DFT results

With r2SCAN+rVV10, we obtain for niobium cluster containing 5 atoms, supported on copper(100) (lowest flat-lying form) a shortest Nb-Nb distance within the cluster of 2.29 Å, a shortest distance to a surface Cu atom of 2.45 Å, a net Bader charge on the cluster of 1.70 e, a net Hirshfeld spin moment on the cluster of 0.0 μB and an adhesion energy against the free cluster frozen in this shape (positive if bound) of 12.43 eV.